Task: estimate the PBEsol result for the (10-10) surface of hcp Hf in P63/mmc (13.7 Å film).
Answer: γ_surf 2.06 J/m2

Task: estimate the PBE result for the (100) TiNbO₄ surface in I-4m2 (5.9 Å thin film).
Answer: γ_surf 0.64 J/m2